Computed values

Crystal & Symmetry & System & Theory & Result \\
\hline
MnCo$_2$Ni$_2$ & C2/m & - & HISS & density of states within about 0.4 eV of the Fermi energy 0.296 states/eV per atom; spin polarisation of the electronic states near the Fermi level -28.64 %; largest on-site spin moment 4.160 μB \\
Cd$_2$GeTe$_4$ & I$\bar{4}$ & - & PET-MAD-S 1.6 (machine-learned potential) & lowest zone-center optical phonon frequency (negative if imaginary) 44.63 cm^-1 \\
stannite Cu2HgGeS4 & I-42m & - & vdW-DF-C09 & lowest zone-center optical phonon frequency (negative if imaginary) 42.48 cm^-1 \\
BiTaO4 & I41/amd & on the lattice of BiVO4 & hybrid DFT (HSE06) & average nearest-neighbor distance ⟨d$_{NN}$⟩ 1.899 Å; avg. NN distance at the Ta site (4 neighbors) 1.821 Å \\